Calculated properties

With r2SCAN meta-GGA, we obtain for tetragonal BaSrNb2O6 in P4/mmm, no. 123 a unit-cell parameter a of 5.752 Å, a unit cell dimension c of 4.072 Å, a density of 6.247 g/cm3 and an average nearest-neighbour interatomic distance of 2.201 Å.
With DFT (PBEsol), we obtain for monoclinic MnRuP2 in P21/m, no. 11 ((100) biaxial strain, ε = -4.5%) a unit-cell parameter a of 5.657 Å, a b of 2.821 Å, a unit cell dimension c of 5.757 Å, a density of 7.880 g/cm3, an average nearest-neighbour interatomic distance of 2.260 Å and a minimum first-shell coordination distance d_min of Mn of 2.236 Å.
Calculations on monoclinic KNaMnF5 in C2/m, no. 12 with PBE+U yield a unit-cell parameter a of 12.22 Å, a b of 5.831 Å, a unit cell dimension c of 7.831 Å and an interaxial angle β in the conventional cell of 117.0 degrees.
Calculations on monoclinic In2GaPAs2 in Cm, no. 8 (uniaxial strain ∥ [001]: -1%) with DFT (PBEsol) yield a unit-cell parameter a of 18.16 Å, a b of 4.156 Å, a unit cell dimension c of 8.232 Å, a density of 5.270 g/cm3, an average nearest-neighbour interatomic distance of 2.472 Å and a minimum first-shell coordination distance d_min of As of 2.455 Å.
With DFT (PBE), we obtain for orthorhombic WGa2B2 in Imm2, no. 44 ((100) biaxial strain, ε = -1.6%) a unit-cell parameter a of 3.274 Å, a b of 6.997 Å, a unit cell dimension c of 5.493 Å, a density of 9.103 g/cm3, an average nearest-neighbour interatomic distance of 2.042 Å and a minimum first-shell coordination distance d_min of B of 1.703 Å.
Calculations on Si11GeN16 in P1 (+1% uniaxial strain along [001]) with r2SCAN meta-GGA yield a unit-cell parameter a of 5.635 Å, a b of 7.783 Å, a unit cell dimension c of 7.861 Å, a density of 3.377 g/cm3, an average nearest-neighbour interatomic distance of 1.732 Å and a minimum first-shell coordination distance d_min of N of 1.714 Å.
With DFT (PBEsol), we obtain for orthorhombic HgZn2S2Se in Imm2, no. 44 a unit-cell parameter a of 3.930 Å, a b of 11.95 Å, a unit cell dimension c of 5.640 Å, a density of 5.947 g/cm3 and an average nearest-neighbour interatomic distance of 2.378 Å.
With PBE+D3(BJ), we obtain for monoclinic NbWS4 in Cm, no. 8 (uniaxial strain ∥ [001]: +0.8%) a unit-cell parameter a of 11.91 Å, a b of 3.226 Å, a unit cell dimension c of 5.656 Å, a density of 6.270 g/cm3, an average nearest-neighbour interatomic distance of 2.420 Å and a minimum first-shell coordination distance d_min of W of 2.412 Å.
Calculations on tetragonal Pd3Bi2AlCl2 in I-4m2, no. 119 with PBE+D3(BJ) yield a unit-cell parameter a of 3.620 Å, a unit cell dimension c of 26.60 Å, a density of 7.958 g/cm3, an average nearest-neighbour interatomic distance of 2.699 Å, a minimum first-shell coordination distance d_min of Cl of 2.774 Å and a longest Cl bond length in the first coordination shell of 2.774 Å.
With DFT (PBEsol), we obtain for monoclinic SnGe2SiO8 in Pm, no. 6 (uniaxial strain ∥ [010]: -4.5%) a unit-cell parameter a of 4.503 Å, a b of 2.791 Å, a unit cell dimension c of 9.107 Å, a density of 6.094 g/cm3, an average nearest-neighbour interatomic distance of 1.851 Å and a minimum first-shell coordination distance d_min of Si of 1.797 Å.
Calculations on tetragonal RuNiAl3 in I4mm, no. 107 with DFT (PBE) yield a unit-cell parameter a of 3.088 Å, a unit cell dimension c of 14.04 Å, a density of 5.969 g/cm3, an average nearest-neighbour interatomic distance of 2.535 Å, a minimum first-shell coordination distance d_min of Ni of 2.495 Å and a longest Ni bond length in the first coordination shell of 3.088 Å.
With DFT (PBEsol), we obtain for orthorhombic In3AlSb4 in Pmm2, no. 25 ((100) biaxial strain, ε = -1.5%) a unit-cell parameter a of 4.586 Å, a b of 8.933 Å, a unit cell dimension c of 6.290 Å, a density of 5.532 g/cm3, an average nearest-neighbour interatomic distance of 2.716 Å and a minimum first-shell coordination distance d_min of In of 2.775 Å.
Calculations on Bi-I (uniaxial strain ∥ [1-100]: +1.5%) with DFT (PBEsol) yield a unit-cell parameter a of 4.569 Å, a unit cell dimension c of 11.56 Å, a density of 10.06 g/cm3, an average nearest-neighbour interatomic distance of 3.075 Å, a minimum first-shell coordination distance d_min of Bi of 3.075 Å and a longest Bi bond length in the first coordination shell of 3.458 Å. When unstrained Bi (R-3m) is measured, a = 4.56, c = 11.87 Å (single crystal) and the density is 9747 kg/m³, or 9.747 g/cm³ (293 K).
With DFT (PBEsol), we obtain for IrCo in R-3m a unit-cell parameter a of 2.632 Å, a unit cell dimension c of 12.41 Å, a density of 16.80 g/cm3 and an average nearest-neighbour interatomic distance of 2.566 Å.
Calculations on ScGaO3 in R32 with DFT (PBE) yield a unit-cell parameter a of 5.210 Å, a unit cell dimension c of 14.11 Å, a density of 4.885 g/cm3, an average nearest-neighbour interatomic distance of 2.016 Å, a minimum first-shell coordination distance d_min of Sc of 2.044 Å and a longest Sc bond length in the first coordination shell of 2.223 Å.
Calculations on monoclinic TiPt2NiSi4 in Pm, no. 6 (uniaxial strain ∥ [010]: +1.5%) with DFT (PBE) yield a unit-cell parameter a of 5.483 Å, a b of 3.562 Å, a unit cell dimension c of 6.090 Å, a density of 8.505 g/cm3, an average nearest-neighbour interatomic distance of 2.429 Å and a minimum first-shell coordination distance d_min of Pt of 2.426 Å.
Calculations on monoclinic PbCdS2O6 in Pm, no. 6 ((001) biaxial strain, ε = +0.75%) with DFT (PBEsol) yield a unit-cell parameter a of 4.396 Å, a b of 5.275 Å, a unit cell dimension c of 6.182 Å, a density of 5.862 g/cm3, an average nearest-neighbour interatomic distance of 1.729 Å and a minimum first-shell coordination distance d_min of O of 1.533 Å.
Calculations on tetragonal ZnHgI4 in P-4m2, no. 115 ((001) biaxial strain, ε = -2.4%) with PBE+D3(BJ) yield a unit-cell parameter a of 4.156 Å, a unit cell dimension c of 12.86 Å, a density of 5.785 g/cm3, an average nearest-neighbour interatomic distance of 2.727 Å, a minimum first-shell coordination distance d_min of Zn of 2.634 Å and a longest Zn bond length in the first coordination shell of 2.634 Å.
Calculations on SnC6 in P6/mmm with DFT (PBE) yield a unit-cell parameter a of 4.247 Å, a unit cell dimension c of 7.723 Å, a density of 2.626 g/cm3 and an average nearest-neighbour interatomic distance of 1.801 Å.
Calculations on rhombohedral GeS in R3m, no. 160 (uniaxial strain ∥ [0001]: -2%) with DFT (PBEsol) yield a unit-cell parameter a of 3.778 Å, a unit cell dimension c of 9.282 Å, a density of 4.546 g/cm3, an average nearest-neighbour interatomic distance of 2.573 Å, a minimum first-shell coordination distance d_min of Ge of 2.573 Å and an average lateral strain of 0.457 %. In experiments on unstrained GeS (amorphous), the density is 3.31 g/cm³ (red-brown form, specific gravity).
Calculations on cubic TlSnF3 in Pm-3m, no. 221 with DFT (PBEsol) yield a unit-cell parameter a of 4.634 Å, a density of 6.342 g/cm3, an average nearest-neighbour interatomic distance of 2.509 Å, a minimum first-shell coordination distance d_min of Sn of 2.317 Å and a longest Sn bond length in the first coordination shell of 2.317 Å.
Calculations on Co2InGe6 in P4/mbm with DFT (PBE) yield a unit-cell parameter a of 6.101 Å and a unit cell dimension c of 8.207 Å.
With DFT (PBEsol), we obtain for rhombohedral MgInAlO4 in R3m, no. 160 (6 GPa) a unit-cell parameter a of 3.246 Å, a unit cell dimension c of 24.86 Å, a density of 5.053 g/cm3, an average nearest-neighbour interatomic distance of 1.922 Å, a minimum first-shell coordination distance d_min of O of 1.842 Å and a longest O bond length in the first coordination shell of 2.152 Å.
With DFT (PBE), we obtain for orthorhombic Ag2ClBr in Imma, no. 74 ((001) biaxial strain, ε = +3.6%) a unit-cell parameter a of 8.396 Å, a b of 11.88 Å, a unit cell dimension c of 7.714 Å, a density of 5.715 g/cm3, an average nearest-neighbour interatomic distance of 2.839 Å and a minimum first-shell coordination distance d_min of Ag of 2.805 Å.